Calculated properties

rhombohedral Ca$_2$Ni$_3$Ge$_2$ (#166)
functional: r2SCAN
magnetization M: 0.00 μ_B/atom